r2SCAN+rVV10 run on Al2SnAs2 (P3m1) finished: formation enthalpy = -0.4 eV per atom
r2SCAN run on SmMn2Si2 (I4/mmm) finished: average volume per atom = 17 A^3/atom
r2SCAN run on NbMo2GaB4 (Pmmm) finished: average volume per atom = 10 A^3/atom
r2SCAN run on Lu2Zn2O5 (Pnnm) finished: density ρ = 8.21 g/cc, decomposition energy (negative if stable) = 72 meV atom⁻¹, cohesive energy = 5.67 eV per atom
r2SCAN+rVV10 run on TiO(NO3)2 (C2/m) finished: density ρ = 2.53 g/cc, decomposition energy (negative if stable) = 23 meV atom⁻¹, cohesive energy = 4.61 eV per atom
HSE06 run on AsF5 (P63/mmc) finished: theoretical electronic band gap = 7.6 eV
r2SCAN run on (001)-oriented Ta2TcC2 surface (P4/nmm) finished: surface energy per unit area = 1.9 J/m2
r2SCAN run on VSn (P-1) finished: density ρ = 7.48 g/cc, cohesive energy = 4.01 eV per atom, density of states at the Fermi level = 0.545 per eV per atom
r2SCAN run on BaNiAlSi2 (P4/nmm) finished: theoretical electronic band gap = 0.0 eV
r2SCAN+U run on Ni2MoO6 (P1) (remark: the magnetic order is undecided) finished: largest local moment = 1.74 μ_B, spontaneous magnetization = 0.23 T, Fermi-level spin polarization magnitude = 100 %, magnetic energy difference ΔE = E_other − EFM (lowest-energy other order) = -16 meV per magnetic atom
r2SCAN+U run on Na2Mn2Si2O7 (P21/c) finished: net magnetic moment per magnetic atom with unconstrained spin directions = 0.00 μ_B
r2SCAN run on Ba2SiSb6 (C2/m) finished: formation enthalpy = -0.4 eV per atom
r2SCAN run on TcAl2 (I4/mmm) finished: formation enthalpy = -0.5 eV per atom
r2SCAN+U run on Ba2CoFe2O7 (P-421m) finished: incompressibility = 82 GPa
HSE06 run on silica (Ama2) finished: theoretical electronic band gap = 7.6 eV [observed: SiO2 (phase not stated): band gap 9.0 eV (300 K)]
PBEsol run on V2SnC MAX phase (P63/mmc) finished: incompressibility = 147 GPa